DFT results

## K substituting for Au at the Σ7 (321)[-111] symmetric tilt grain boundary in fcc Au, one K atom per 0.32 nm² of boundary, pulled along its normal at 0 K with the lateral lattice held, 44-site bicrystal 5.1 Å across at its narrowest with boundaries 12 Å apart, strain counted from the clean bicrystal's length
DFT-r2SCAN results
Au–Au separation of the most stretched neighbour pair at 0% strain: 3.16 Å
r_void (largest void, to the closest nucleus) at 0% applied strain: 2.2 Å